First-principles data

Compound & Symmetry & Case & Functional & Remark & Result \\
\hline
SbAs2Se6 & C2/c & (010) surface, 10.4 Å film & DFT (PBEsol) & - & density of states within about 0.2 eV of the Fermi level 0.380 states/eV per atom \\
MnSb2 & Pa-3 & (001) surface, 12.9 Å film & HSE06 hybrid DFT & - & density of states within about 0.2 eV of the Fermi level 0.253 states/eV per atom; spin polarisation near the Fermi level 11.23 %; largest spin moment on one atom 3.872 μB \\
(101̄0) Y₃Ir₂AgIn₃ surface & No. 189 & 19.7 Å thick layer & optB88-vdW & doubtful & density of states within about 0.2 eV of the Fermi level 0.586 states/eV per atom \\
(100) In₈Sn₃ surface & No. 12 & 5.1 Å thick layer & HSE12 & - & density of states within about 0.2 eV of the Fermi level 0.431 states/eV per atom \\
Fe₄Ge & - & thin (110)-oriented layer, approximately 9 Å thick, with Mo on the outermost Fe sites & r2SCAN meta-GGA & doubtful & density of states within about 0.2 eV of the Fermi level 0.668 states/eV per atom; spin polarisation near the Fermi level 7.16 %; largest spin moment on one atom 2.743 μB \\
(110) Ag₄Si surface & No. 114 & 7.7 Å thick layer & v2-sregTM & doubtful & density of states within about 0.2 eV of the Fermi level 0.242 states/eV per atom \\
Zr3Sn & - & (001) film, about 10 Å thick & r2SCAN meta-GGA & - & density of states within about 0.2 eV of the Fermi level 1.174 states/eV per atom \\
(110) Ru₂AuAl₃ surface & No. 123 & 6.5 Å thick layer & DFT (PBEsol) & doubtful & density of states within about 0.2 eV of the Fermi level 0.556 states/eV per atom \\
LuSn₂ & - & thin (001)-oriented layer, thickness t ≈ 8 Å & HSE06 hybrid DFT & - & density of states within about 0.2 eV of the Fermi level 0.403 states/eV per atom \\
(101̄0) Mn₂Ga₂Sn surface & No. 164 & 3.8 Å thick layer & DFT (PBEsol) & - & density of states within about 0.2 eV of the Fermi level 0.771 states/eV per atom; spin polarisation near the Fermi level -15.53 %; largest spin moment on one atom 3.373 μB \\
YbIn₃ & - & thin (111)-oriented layer, thickness t ≈ 8 Å & MS-B86bl & doubtful & density of states within about 0.2 eV of the Fermi level 0.588 states/eV per atom \\
(100) CaGa₂Al₂ surface & No. 129 & 8.6 Å thick layer & r2SCAN meta-GGA & - & density of states within about 0.2 eV of the Fermi level 0.375 states/eV per atom \\
Pt₄Ag & No. 87 & - & vdW-DF3-opt2 & - & density of states within about 0.2 eV of the Fermi level 1.235 states/eV per atom \\
Hf2TaC2N & P3m1 & (11-20) surface, 9.6 Å film & LDA (VWN) & - & density of states within about 0.2 eV of the Fermi level 0.352 states/eV per atom \\
(100) YAu surface & No. 63 & 9.2 Å thick layer & HSE06 hybrid DFT & - & density of states within about 0.2 eV of the Fermi level 0.455 states/eV per atom \\
(110) IrRhZnSi surface & No. 216 & 10.4 Å thick layer & BEEF-vdW & - & density of states within about 0.2 eV of the Fermi level 0.391 states/eV per atom \\
(001) Sc₃Au₂Ga₄ surface & No. 12 & 7.3 Å thick layer & SG4 & - & density of states within about 0.2 eV of the Fermi level 0.548 states/eV per atom \\
Hf₃VSe₆Te₂ & No. 6 & two-dimensional crystal, 2-layer stack & r2SCAN meta-GGA & - & density of states within about 0.2 eV of the Fermi level 0.279 states/eV per atom; spin polarisation near the Fermi level 60.55 %; largest spin moment on one atom 1.621 μB \\
FePt2Ni6 & C2/m & (001) surface, 14.4 Å film & r²SCAN+rVV10 & - & density of states within about 0.2 eV of the Fermi level 0.895 states/eV per atom; spin polarisation near the Fermi level -68.37 %; largest spin moment on one atom 3.201 μB \\
(112̄0) ScZrPSe surface & No. 160 & 7.3 Å thick layer & r2SCAN meta-GGA & - & density of states within about 0.2 eV of the Fermi level 0.570 states/eV per atom \\
(110) Pt₃Ag₇ surface & No. 25 & 4.6 Å thick layer & HSE06 hybrid DFT & doubtful & density of states within about 0.2 eV of the Fermi level 0.371 states/eV per atom \\
YAu2Ga2 & P4/nmm & - & optB86b-vdW & - & density of states within about 0.2 eV of the Fermi level 0.489 states/eV per atom \\
(112̄0) Ni₆In₂SnSb surface & No. 187 & 8.3 Å thick layer & DFT (PBEsol) & - & density of states within about 0.2 eV of the Fermi level 0.678 states/eV per atom \\
Nb2WMo4 & Fmm2 & (100) surface, 4.7 Å film & DFT (PBEsol) & - & density of states within about 0.2 eV of the Fermi level 0.912 states/eV per atom \\
CrAl12 & Im-3 & (001) surface, 11.2 Å film & HSE06 hybrid DFT & - & density of states within about 0.2 eV of the Fermi level 0.278 states/eV per atom \\
(100) Pd₅In₂Ge surface & No. 55 & 14.0 Å thick layer & HSE06 hybrid DFT & - & density of states within about 0.2 eV of the Fermi level 0.286 states/eV per atom \\
Fe7Ni2 & - & (0001) film, about 7 Å thick ({111} on the underlying cubic axes) & HSE06 hybrid DFT & - & density of states within about 0.2 eV of the Fermi level 0.223 states/eV per atom; spin polarisation near the Fermi level 16.54 %; largest spin moment on one atom 3.212 μB \\
La₃Pd₆Zn₂Al & - & thin (101̄0)-oriented layer, about 10 Å thick, orientation given in the ordered crystal's axes, with cerium in place of the outermost lanthanum & DFT (PBEsol) & doubtful: the cells may differ in a second way, such as a distortion that only some of them made, so their differences needn't come from the stated change & density of states within about 0.2 eV of the Fermi level 1.158 states/eV per atom \\
UIr₂Ge₂ & No. 129 & - & DFT (PBEsol) & not the ground state & density of states within about 0.2 eV of the Fermi level 1.825 states/eV per atom; spin polarisation near the Fermi level 61.99 %; largest spin moment on one atom 1.532 μB \\
(110) MgWRh₂ surface & No. 123 & 10.1 Å thick layer & HISS & - & density of states within about 0.2 eV of the Fermi level 0.436 states/eV per atom \\
Rh2Ga2Ge & P-3m1 & (10-10) surface, 7.2 Å film & DFT (PBEsol) & doubtful & density of states within about 0.2 eV of the Fermi level 0.499 states/eV per atom \\
Ag₅Sn & No. 65 & - & r2SCAN meta-GGA & - & density of states within about 0.2 eV of the Fermi level 0.276 states/eV per atom \\